Computed values

Crystal  Space group  System  Theory  Remark  Result
Hf2TaS5Te  P3m1  Ga substituting for Hf (6-fold site), 1 in 8  HSE06+D3(BJ)  -  density of states within about 0.4 eV of the Fermi level 0.241 states/eV per atom
Ti4AuGaC2  P-6m2  -  DFT (PBEsol)  doubtful: the average over energy may be far from the value at the Fermi level itself, and can even change the other way  density of states within about 0.4 eV of the Fermi level 0.570 states/eV per atom
Rh3PtTe8  C2/m  neutral Rh vacancy (site 1 of 2), 36-atom cell  hybrid DFT (HSE06)  -  density of states within about 0.4 eV of the Fermi level 0.347 states/eV per atom
FeCoPtNi  Pmmm  Cu substitutional on Co (Cu(Co)), 12.5% Cu  DFT (PBEsol)  -  density of states within about 0.4 eV of the Fermi level 0.840 states/eV per atom; spin polarisation near the Fermi level -37.94 %; net spin moment of the cell 42.98 μB; largest spin moment on one atom 2.881 μB
NbW3Se7Te  P3m1  neutral missing Se atom (V(Se)) (site 3 of 7), 48-atom cell  mBEEF  -  density of states within about 0.4 eV of the Fermi level 0.327 states/eV per atom
Zr7C2N5  P-1  neutral missing N atom (V(N)) (site 1 of 3), 28-atom cell  hybrid DFT (HSE06)  -  density of states within about 0.4 eV of the Fermi level 0.246 states/eV per atom
Ti4MnRh3  P4/mmm  Ir substituting for Rh (next to 1 Mn, 5 Rh and 8 Ti), 1 in 12  MS1  doubtful: the cells may differ in a second way, such as a distortion that only some of them made, so their differences needn't come from the stated change  density of states within about 0.4 eV of the Fermi level 0.711 states/eV per atom
Sc2Ga2Al  P4/mbm  neutral missing Ga atom (V(Ga)), 30-atom cell  DFT (LDA)  -  density of states within about 0.4 eV of the Fermi level 0.510 states/eV per atom